First-principles data

Q: What does WC give for the (001) surface of epsilon-FeSi (P213) (11.1 Å film) (remark: doubtful: it includes the strain energy of another functional's geometry)?
A: The surface energy is 2.59 J/m².

Q: What does DFT (PBEsol) give for ordered Zr0.5Ti0.5N(110) (P4/mmm, no. 123) (t_film = 8.9 Å)?
A: The surface energy is 1.58 J/m².

Task: estimate the WC result for ordered Mg0.5Cd0.5S(11-20) (P3m1, no. 156) (t_film = 8.2 Å) (remark: doubtful: it includes the strain energy of another functional's geometry).
Answer: surface energy 0.47 J/m²

Task: estimate the MACE-MPA-0 (machine-learned potential) result for FeCoAs2(100) (Pmn21, no. 31) (t_film = 6.8 Å).
Answer: surface energy 1.41 J/m²

Task: estimate the EAM (force field) result for the (010) surface of FeCo2Pt3 (C2/m) (3.8 Å film).
Answer: surface energy 2.70 J/m²

In the lab, Cr (Im-3m) shows a mean surface energy of 2.3 J/m² (solid at melting point).
Task: estimate the ADP (force field) result for bcc elemental chromium(111) (t_film = 6.5 Å).
Answer: surface energy 2.46 J/m²

Q: What does SevenNet-0 (machine-learned potential) give for Al2NP(11-20) (P3m1, no. 156) (t_film = 3.5 Å)?
A: The surface energy is 0.52 J/m².

Task: estimate the r2SCAN meta-GGA result for chalcopyrite cadmium tin diphosphide(110) (t_film = 6.3 Å).
Answer: surface energy 0.73 J/m²

Task: estimate the MACE-MPA-0 (machine-learned potential) result for yttrium hafnate(010) (C2/m, no. 12) (t_film = 14.1 Å).
Answer: surface energy 1.28 J/m²

Task: estimate the r2SCAN meta-GGA result for HfNi3(0001) (R-3m, no. 166) (t_film = 12.7 Å).
Answer: surface energy 2.38 J/m²

Q: What does DFT (PBEsol) give for the (100) surface of CeFeSi (P4/nmm) (8.0 Å film)?
A: The surface energy is 1.58 J/m².

Q: What does r2SCAN meta-GGA give for Nb5CN4(001) (I4/m, no. 87) (t_film = 6.6 Å) (remark: doubtful: it includes the strain energy of another functional's geometry)?
A: The surface energy is 1.43 J/m².

Q: What does PET-MAD-S 1.6 (machine-learned potential) give for ordered W0.5Mo0.5Si2(100) (C2/m, no. 12) (t_film = 11.7 Å)?
A: The surface energy is 2.14 J/m².

Task: estimate the DFT (PBEsol) result for LuScP2(110) (P4/mmm, no. 123) (t_film = 8.2 Å) (remark: doubtful: it includes the strain energy of another functional's geometry).
Answer: surface energy 0.91 J/m²

Q: What does MACE-MPA-0 (machine-learned potential) give for rhombohedral indium sesquioxide(0001) (t_film = 7.3 Å)?
A: The surface energy is 1.07 J/m².

Task: estimate the DFT (PBE) result for MoGeSi(110) (I4mm, no. 107) (t_film = 11.6 Å).
Answer: surface energy 1.91 J/m²

Task: estimate the PET-MAD-S 1.6 (machine-learned potential) result for β-disilver telluride(001) (t_film = 15.2 Å).
Answer: surface energy 0.40 J/m²

Q: What does MEAM (force field) give for Fe4Co(100) (C2/m, no. 12) (t_film = 17.1 Å)?
A: The surface energy is 2.36 J/m².

Task: estimate the MACE-MPA-0 (machine-learned potential) result for ordered RuP0.5Sb0.5(100) (Pmn21, no. 31) (t_film = 9.4 Å).
Answer: surface energy 1.18 J/m²

Task: estimate the revPBE+D3(BJ) result for the (100) surface of GaAl4P5 (I-4m2) (3.9 Å film) (remark: doubtful: it includes the strain energy of another functional's geometry).
Answer: surface energy 1.05 J/m²

Q: What does SevenNet-l3i5 (machine-learned potential) give for the (100) surface of LaAlO3 (I4/mcm) (5.4 Å film)?
A: The surface energy is 1.05 J/m².

Q: What does r2SCAN+rVV10 give for NaCl-type thorium monoantimonide(001) (t_film = 9.4 Å)?
A: The surface energy is 0.83 J/m².

Q: What does DFT (PBE) give for PbSnSeTe(11-20) (R3m, no. 160) (t_film = 4.5 Å)?
A: The surface energy is 0.15 J/m².

Q: What does DFT-LDA give for the (100) surface of HfTiGe2Si2 (C2) (8.8 Å film) (remark: doubtful: it includes the strain energy of another functional's geometry)?
A: The surface energy is 1.77 J/m².